DFT results

r2SCAN+rVV10 run on clean TiN(100) surface, RuO4 adsorbed on a full inhibitor layer of trimethoxy(propyl)silane (bound by Si(nPr)(OMe)3 → SiC5H13O2* + CH3O*; 1.7 per nm²), cell footprint 1.78 nm² finished: shortest adsorbate–surface O–Ti distance (O of the adsorbate, Ti of the surface) = 1.79 angstrom, precursor Ru height above the top non-hydrogen atom of the undisturbed layer = -0.6 angstrom, q_Bader of the adsorbed molecule = -1.40 e